First-principles data

NaSbO2 (No. 15) by DFT-r2SCAN => mean bond length at the Na site for 6-fold coordination 2.598 Å
KNaI2Cl4 (No. 2) by DFT-r2SCAN => mean bond length at the Na site for 6-fold coordination 2.872 Å
sodium scandium manganese selenide (Na2ScMnSe4) (No. 10) by DFT-r2SCAN => mean bond length at the Na site for 6-fold coordination 2.975 Å
K2NaH2F (No. 63) by DFT-r2SCAN => mean bond length at the Na site for 6-fold coordination 2.565 Å
Na3LiB2F10 (No. 12) by DFT-r2SCAN => mean bond length at the Na site for 6-fold coordination 2.287 Å